compound	symmetry	system	method	remark	result
AuZn5	P2_1/m	(010)-oriented surface, 12.0 Å film	AM05	doubtful: it includes the strain energy of another functional's geometry	surface energy 1.53 J/m^2
Y8RuCu2	C2/m	(100)-oriented surface, 8.1 Å film	r²SCAN	-	surface energy 1.24 J/m^2
Sc4N2Se3	C2/m	(010) surface, 3.7 Å film	HSE	-	EA 3.14 eV
NaLiTe	P-62m	substitutional Bi on the Te site (BiTe) (next to 6 Li and 3 Na), 1 in 9	optB88-vdW+SOC	doubtful	net μ_spin per cell 0.484 Bohr magnetons; maximum site-projected spin moment 0.148 Bohr magnetons; maximum absolute local orbital moment 0.128 Bohr magnetons
BaVNiP2	I-4m2	(100)-oriented surface, 5.8 Å film	GGA-PBEsol	-	density of states within about 0.2 eV of the Fermi energy 0.609 states/eV per atom; electron spin polarization in an energy window around EF 27.60 %; maximum site-projected spin moment 1.529 Bohr magnetons
Ta2Te3	-	sheet	r²SCAN	-	unit-cell edge length a 3.488 Å; lattice parameter b 20.60 Å; thickness t measured between outermost atomic centres 4.855 Å
YbCdSn	P-62m	(10-10)-oriented surface, 6.5 Å film	r²SCAN	-	surface energy 1.02 J/m^2
FeRh2In	Fm-3m	(110) surface, 4.4 Å film	vdW-DF-cx	-	vacuum work function 4.51 eV
HfSnPtS6	P3m1	neutral S vacancy (VS) (site 1 of 6), 36-atom cell, from the pure elements	r²SCAN	doubtful: it includes the strain energy of another functional's geometry	ΔEf 2.18 eV
Sc3MnS6	R3	substitutional Hf on the Sc site (HfSc) (site 1 of 3), 1 in 9	r²SCAN	doubtful: the average over energy may be far from the value at the Fermi level itself, and can even change the other way	density of states within about 0.4 eV of the Fermi energy 0.229 states/eV per atom
Fr2NbSeBr5	I4mm	(100)-oriented surface, 3.8 Å film	HSE12	-	calculated lowest direct bandgap 2.999 eV
Sr2SnO4	P4_2/ncm	-	HSE	-	formation enthalpy -2.44 eV atom⁻¹